DFT results

MoGaGe in Pnma, no. 62 / r2SCAN / volume 15.9 Å³ per atom
Ti2RuAg2 in I4/mmm, no. 139 / r2SCAN / calculated band gap 0.00 eV
Zr12Al3N4 in Pmm2 / r2SCAN / calculated band gap 0.00 eV
Ti5N6 in Cmc2_1, no. 36 / r2SCAN / elongation of the equilibrium shape 1.01 / flatness of the equilibrium shape 1.04 / share of the equilibrium shape on its main form of face 33 % / mean surface energy of the equilibrium shape 1.79 J/m² / formation energy of a 5 nm particle -1.551 eV per atom / sphericity of the equilibrium shape 0.95